{"compound": "NbFeP", "space_group": "F-43m", "method": "TASK", "me* [m_e]": 0.28}
{"compound": "In2RbClBr2", "space_group": "I4/mmm", "method": "PBEsol", "me* [m_e]": 0.39}
{"compound": "GaAgMgSe2S", "space_group": "P1", "method": "optPBE-vdW", "me* [m_e]": 0.13}
{"compound": "HfMg4Ge3O12", "space_group": "P-1", "method": "r2SCAN", "me* [m_e]": 0.44}
{"compound": "NaRb2TlCl6", "space_group": "R-3", "method": "SG4", "me* [m_e]": 0.59}
{"compound": "Zn6S3Se2Te", "space_group": "P3m1", "method": "r2SCAN", "me* [m_e]": 0.16}
{"compound": "Ge3Si7", "space_group": "R3m", "method": "r2SCAN-L", "me* [m_e]": 0.27}
{"compound": "VTlBa2O6", "space_group": "I4/m", "method": "PBEsol", "me* [m_e]": 0.34}
{"compound": "PbHgZn2S4", "space_group": "R3m", "method": "TASK", "me* [m_e]": 0.91}
{"compound": "CaPtAs2O8", "space_group": "C2/m", "method": "PBEsol", "remark": "doubtful: two programs disagree under PBEsol", "me* [m_e]": 1.57}
{"compound": "BiCa4S2Br", "space_group": "I4/mmm", "method": "r2SCAN", "remark": "doubtful", "me* [m_e]": 0.39}
{"compound": "CdGa2SiO6", "space_group": "R3", "method": "SCAN", "me* [m_e]": 0.27}
{"compound": "ordered In0.4Ga0.4Al0.2P", "space_group": "I-4m2", "method": "r2SCAN+rVV10", "remark": "doubtful", "me* [m_e]": 0.33}
{"compound": "HfZrSn2O8", "space_group": "C2", "method": "PBEsol", "me* [m_e]": 0.42}
{"compound": "Y4S3O4", "space_group": "Amm2", "method": "optB88-vdW", "me* [m_e]": 0.37}
{"compound": "ordered Mg0.2Zn0.4Hg0.4Te", "space_group": "Imm2", "method": "LDA", "me* [m_e]": 0.05}